DFT results

| Formula | Space group | Case | Theory | Remark | Result |
|---|---|---|---|---|---|
| rutile tin dioxide | - | hydrogen interstitial (Hᵢ), charge +1, Cs symmetry, local vibrational mode: the highest of 3, mainly a stretch of O-H | RPBE at r²SCAN's lattice | rough, as the stretch pulls hard on its neighbours | harmonic vibrational frequency 3110 cm^-1 |
| a-SiO₂ (4.1 OH/nm²) | - | band of the twist of SiH2 bonded to two O (mixed with the symmetric Si-O stretch of O bonded to two Si; motion of the slab's own bonds; one mode per cell) at the reacting site after the step O-H* + O-SiH3* → (O)2SiH2* + H2 (earlier: SiH3(NiPr2) binds at O-H and loses NiPr2 as HNiPr2), cell area 1.5 nm² | DFT-PBEsol | such values missed their lab check in r2SCAN+rVV10; one small patch, and a learned potential made the glass; the product may have lower forms; less sure, as it couples to atoms that were held | harmonic frequency 695 cm^-1 |
| clean (2 × 1) Si(001) surface | - | band of the Si-Si stretch of SiH2 bonded to C and Si (mixed with the motion of the slab's own bonds; one mode per cell) at the reacting site after the step SiH3CH3(g) → SiH2CH3* + H* (at the two atoms of one dimer (bare Si and bare Si)), cell area 2.4 nm² | DFT-PBEsol | the product may have lower forms | harmonic frequency 451 cm^-1 |
| gaseous Sb(SH)⁻ | - | doublet, anion of: (sulfanyl)antimony | ωB97X-D3(BJ) | - | ω_1 (harmonic, 3 modes in ascending order) 322 cm^-1; ω_2 (harmonic, 3 modes in ascending order) 678 cm^-1; ω_3 (harmonic, 3 modes in ascending order) 2711 cm^-1 |
| β-Si₃N₄(0001) with NH₂ and NH coverages of 6.0 and 6.0 nm⁻² | - | band of the N-H stretch of hydrogen-bonded NH bonded to two Si (the higher in wavenumber of 2 such; one mode per cell) at the reacting site after the step N-H* + SiMe3Cl → N-SiMe2Cl* + CH4, cell area 1.5 nm² | HSE06-D3(BJ) | such values missed their lab check in r2SCAN+rVV10; the product may have lower forms | harmonic frequency 3366 cm^-1 |
| hydroxylated m-HfO₂(1̄11) (2.3 terminal OH and 2.3 μ-OH per nm²) | - | band of the Hf-O stretch of OH bonded to Hf (one mode per cell) at the reacting site before the step O-H* + MoO2Cl2 → O-MoO2Cl* + HCl, cell area 1.3 nm² | r²SCAN+rVV10 | such values missed their lab check in r2SCAN+rVV10; less sure, as it couples to atoms that were held | harmonic frequency 540 cm^-1 |
| gaseous SeCl(SH)⁻ | - | doublet, anion of: chloro(sulfanyl)selenium | ωB97X-D3(BJ) | - | ω_1 (harmonic, 6 modes in ascending order) 60 cm^-1; ω_2 (harmonic, 6 modes in ascending order) 154 cm^-1; ω_3 (harmonic, 6 modes in ascending order) 263 cm^-1; ω_4 (harmonic, 6 modes in ascending order) 360 cm^-1; ω_5 (harmonic, 6 modes in ascending order) 775 cm^-1; ω_6 (harmonic, 6 modes in ascending order) 2710 cm^-1 |
| alpha-Al2O3 | R-3c | Ca on Al's site next to interstitial H, charge +1, C1 symmetry, local vibrational mode: the highest of 3, mainly a stretch of O-H | RPBE at r²SCAN's lattice | rough, as the stretch pulls hard on its neighbours | harmonic vibrational frequency 3007 cm^-1 |